Calculated properties

F⁻ attack on a Si(OSiH3)F2-OSiH3 cluster representing SiO2 with Si–O bond rupture in aqueous medium (microsolvated with 1 extra H2O, 1 mol·L⁻¹ etchant, associative (via adduct)) was studied in LC-ωPBE-D3(BJ)/SMD//B3LYP-D4 (remark: this method missed its lab check; with so few waters the separated reactants lie too high, so the etchant seems too reactive), where its complexation free energy at 25 °C (reactant complex minus separated reactants) equals 32.7 kJ/mol, its free energy of the Si–F bond-forming transition state TS1 relative to the isolated reactants at 25 °C equals 38.3 kJ/mol, its G(first intermediate, adduct) − G(separated reactants) at 25 °C equals -43.9 kJ/mol, its Gibbs free energy of the second intermediate (adduct) relative to the separated reactants at 25 °C equals -13.0 kJ/mol, its Gibbs free energy of TS3 (Si-O bond cleavage and H transfer) relative to the separated reactants at 25 °C equals 40.0 kJ/mol and its Gibbs free energy of the product complex relative to the separated reactants at 25 °C equals -34.1 kJ/mol.

An O atom (bonded to 2 In and 1 Ga at 1.85 to 2.25 Å) in a-InGaO (In:Ga = 3:1) (quenched structure 5, no defects) was studied in LAK on r²SCAN geometries (remark: such values missed their lab check; a learned potential made the glass), where its ¹⁷O quadrupole coupling constant (C_Q) equals 4.61 MHz.

Within r²SCAN+rVV10 on r²SCAN geometries, an extra Ru atom in amorphous SiBCN with 8% H (charge +1, mean over cells) (remark: not checked against measurements; the glass is a bond-switching model; the guest binds to a flaw of the glass in some cells; a lower path may be missing; charge or spin leaves the guest in some cells; an electronic state is unsure) is found to have a barrier for 10 Å migration out of its deepest site of 2.40 eV.

Interstitial Si in 3C-SiC (F-43m) (net spin 0 μB at charge +4 and 1 μB at charge +3) was studied in HISS, where its generalized coordinate change ΔQ, charge states +4/+3 equals 0.35 amu^½ Å and its largest atomic displacement between the +4 and +3 charge states equals 0.02 Å.

Within LAK on r²SCAN geometries, an In atom (bonded to 6 O at 2.05 to 2.40 Å) in amorphous In-Ga-Zn oxide (In:Ga:Zn = 5:1:6) (defect-free, quenched sample 6) (remark: such values missed their lab check, which had only other elements; a learned potential made the glass) is found to have a C_Q (e²qQ/h) of ¹¹⁵In of -328 MHz.

Within optB88-vdW//rev-vdW-DF2, N2O on PF3-precovered Ru(0001) (2.9 PF3/nm²) (simulation cell of 1.02 nm² in the surface plane) (remark: the same calculation in rev-vdW-DF2 missed its lab check on clean surfaces) is found to have a surface binding energy of the adsorbate, Eb (negative if bound) of -1.17 eV.

Within ωB97M-V/SMD//B3LYP-D4, the wet-etch step in which HF in water breaks the Sc-O bond of the Sc2O3 cluster model Sc(OH)2(H2O)-OSc(OH)2(H2O) (microsolvated by 3 extra waters, 1 mol/L etchant, metal binds the entering ligand first) (remark: this method missed its lab check; the metal has fewer neighbors than in many solids, so may react far more easily than its film; the metal may hold too few waters; ωB97M-V's barriers on metals are below measured ones; forms with a further bridge, which can be much lower, were left out) is found to have a gas-phase electronic contribution to ΔG‡ at 25 °C of 36.5 kJ/mol, a continuum solvation contribution to the Gibbs energy of activation at 25 °C of 3.5 kJ/mol, a zero-point energy contribution to the Gibbs free energy of activation at 25 °C of -0.7 kJ/mol, a thermal enthalpy part of the Gibbs energy barrier at 25 °C of -4.0 kJ/mol and an entropic contribution (−TΔS‡) to the Gibbs free energy of activation at 25 °C of 7.6 kJ/mol.

Within DFT-HSE06, Nb on Hf's site next to Sn on Hf's site in monoclinic HfO2 (P21/c) (charge -2, spin 1/2, about C1 symmetry, nucleus: Hf with 7 O at 2.04 to 2.25 Å, 3.54 Å from the atom with the most spin) (remark: hardly checked against measurements for such a metal; the isotropic part lacks core polarization) is found to have an isotropic hyperfine coupling constant of ¹⁷⁷Hf of 6.26 MHz and a ¹⁷⁷Hf anisotropic hyperfine parameter b (A∥ = a + 2b) of 0.30 MHz.

Within DFT-HSE06, the F interstitial complexed with an Al substitutional on Si in low quartz (SiO2) (spin magnetic moments of 1 and 0 μB in charge states -1 and -2, respectively) (remark: it has rearranged away from the named sites; the pair isn't bound at some charges; other motions may carry the capture; such barriers missed their lab check, and real ones can be far lower) is found to have a Marcus barrier for hole capture in charge state -2 of 0.40 eV.

A Re substitutional on Ti in rutile (TiO2) (overall spin moment 1 μB when the defect charge is +2, 2 μB when it is +1, metastable arrangement when it is +1) was studied in DFT-HSE06 (remark: depends on the cell's size; the host also self-traps holes; such values missed their lab check), where its photoluminescence linewidth at 0 K for recombination of a valence-band hole with the defect in charge state +1 equals 0.51 eV.

a single O vacancy near where Al2O3 meets the As-terminated (001) face of In0.5Ga0.5As (5.2 Å into the amorphous Al2O3 from interface 2, the lower As-terminated (001) face of In0.5Ga0.5As against Al2O3, at a site bonded to 3 Al) was studied in DFT-HSE06 (remark: one site in one model), where its net spin magnetic moment in charge state 0 equals 0.00 μ_B and its nearest Al–Al spacing across the vacancy for q = 0 equals 2.53 Å.

The band of the C-H stretch of CH3 bonded to N (the higher in wavenumber of 2 such; 2 modes per cell) at the reacting site before the step NMe2* + H* → HNMe2 (earlier: HNMe2 dissociates at a bond to H) on pristine Rh(111) slab (lateral cell size 1.0 nm²) was studied in DFT-PBEsol (remark: such values missed their lab check in r2SCAN+rVV10), where its harmonic freq. (intensity-weighted avg.) equals 2921 cm-1.

Within ωB97M-V/SMD//B3LYP-D4 with no outer waters, aqueous-phase [Zr(C2H3O2)2(H2O)4]2+ (dodecahedral, singlet, ligand bound by 4 carboxyl O; ligand, in any protonation state: acetate) is found to have a min. Wiberg BO for Zr–O(carboxyl) of 0.42, a highest Zr–O(carboxyl) Wiberg bond order of 0.44, a minimum zirconium–water Wiberg bond index of 0.37 and a largest Zr–water Wiberg bond order of 0.44.

A free-standing 0.63 nm thick (100) film of Cu3Al (Pmmn) (with the a axis shorter than b, 3 atomic layers) was studied in PBEsol on rescaled r²SCAN geometries (remark: not checked against measurements), where its excess energy with respect to bulk at 0 K equals 0.366 eV per atom and its surface excess energy based on nominal area at 0 K equals 1.54 J/m².

Ag on Si's site in zinc-blende SiGe (F-43m) (an ordered alloy, net spin 2 μB at charge +1 and 1 μB at charge 0) was studied in DD-r²SCAN (remark: the spin is unsure; such values missed their lab check), where its E_rel (q = +1, from the q = 0 geometry) equals 0.04 eV, its electron–phonon coupling strength (Huang–Rhys factor) in charge state +1, from the geometry of charge state 0 equals 2.5, its effective phonon energy at charge +1, +1/0 configuration coordinate equals 15 meV, its E_rel (q = 0, from the q = +1 geometry) equals 0.04 eV, its electron–phonon coupling strength (Huang–Rhys factor) in charge state 0, from the geometry of charge state +1 equals 2.6 and its effective phonon energy at charge 0, +1/0 configuration coordinate equals 14 meV.

MoCl4* → MoCl3* + Cl* on Mo(110) precovered with 14.3 Al/nm² (simulation cell of 1.12 nm² in the surface plane) was studied in rev-vdW-DF2 (remark: this method missed its lab check on clean surfaces' barriers; it may split as it lands; further bonds break past the saddle), where its activation barrier relative to the adsorbed reactant equals 0.43 eV.

the metathesis reaction SiCl3CH3 + Al(CH3)3 → SiCl2(CH3)2 + Al(CH3)2Cl in the gas phase was studied in ωB97X-D3(BJ), where its entropy of the singlet transition state relative to the separated reactants at 298 K and 1 bar equals -190.8 J/(mol K) and its ΔZPVE from the separated reactants to the singlet TS equals 9.8 kJ/mol.

An O atom (bonded to 1 In and 2 Zn; 3.06 Å from the defect) at an O vacancy (charge +2; the missing O was bonded to 2 In and 1 Zn; nearest metals In at 2.3 Å, Zn at 2.6 Å, Zn at 2.8 Å, In at 2.9 Å and Zn at 3.2 Å) in a-InGaZnO (In:Ga:Zn = 2:1:2) was studied in DFT-r2SCAN (remark: such values missed their lab check; a learned potential made the glass), where its ¹⁷O quadrupole coupling constant (C_Q) equals 5.24 MHz and its asymmetry ηQ of the quadrupole coupling tensor equals 0.15.

Within TASK, an Al vacancy near the interface of SiO2 on polar Al0.25Ga0.75N surfaces (site 5.9 Å inside Al0.25Ga0.75N from interface 1, where the metal face (0001) of Al0.25Ga0.75N meets SiO2, with 4 N nearest neighbours) (remark: one site in one model; the defect moves or rebonds away from this site; not converged with the cell's size; a broken-symmetry spin state; the same calculation in HSE06 missed its lab check) is found to have an effective correlation energy U for defect charge q = +1 of 0.04 eV.

The O interstitial in Ga3AlP4 (P-43m) (alloy with ordered site occupancies) was studied in DFT-r2SCAN, where its net atomic charge of O from Bader analysis, defect charge state 0 equals -1.66 e and its net atomic charge of O from Bader analysis, defect charge state -2 equals -1.48 e.

Within DFT-r2SCAN, a Zn atom (bonded to 5 O; to 4 O without the defect; 2.84 Å from the defect) at interstitial H (charge -1; as a hydroxyl; nearest metals Zn at 2.4 Å, In at 2.5 Å, Zn at 2.8 Å, Zn at 2.8 Å and Zn at 2.9 Å) in a-InZnO (In:Zn = 2:1) (remark: not checked against measurements; a learned potential made the glass; it may ionize in a larger cell; metals trap two of the electrons, and in HSE06 such forms are almost never as stable as charge +1; includes a lasting rearrangement of the glass; without the cell's charged background, about 0.2 eV higher per unit of positive charge; with the core hole its sign may differ) is found to have a Zn 1s BE shift (initial state only) vs. mean Zn BE of the defect-free film of -0.38 eV and a change in the atom's initial-state Zn 1s binding energy on introducing the defect of -0.46 eV.

Within ωB97X-D3(BJ), the transition state of the gas-phase ligand exchange RhH(CO)4 + In(CH3)3 → Rh(CH3)(CO)4 + InH(CH3)2 (singlet path) is found to have an imaginary-mode wavenumber (magnitude) of 152 cm-1 and an overall charge on the first reactant's atoms by Hirshfeld (stockholder) partitioning of 0.40 e.

Within DFT-r2SCAN, an O vacancy with 2 N in place of 2 O beside it near the interface of orthorhombic Hf0.5Zr0.5O2(100) on amorphous SiO2 (depth into orthorhombic Hf0.5Zr0.5O2 from interface 1: 0.3 Å) (remark: one site in one model; the defect moves or rebonds away from this site; includes a wider rearrangement of the stack; not checked against measurements) is found to have a passivation reaction energy (negative if exothermic) exchanging atoms with N2 molecules and O2 molecules (Fermi level at mid-gap of orthorhombic Hf0.5Zr0.5O2) of 5.51 eV.

Within LC-ωPBE-D3(BJ)/SMD//B3LYP-D4, the aqueous cleavage of the Si-O bond of SiF-O at a corner of the cage Si4O6, whose other corners bear H (a cluster model of SiO2) by F⁻ (3 extra explicit H2O, [etchant] = 1 M, associative pathway) (remark: this method missed its lab check) is found to have a Gibbs energy of activation at 25 °C taken as the largest increase from the reactants or any preceding minimum of 40.0 kJ/mol and a log₁₀(k_TST/s⁻¹) per bond (25 °C, [etchant] = 1 M) of 5.8.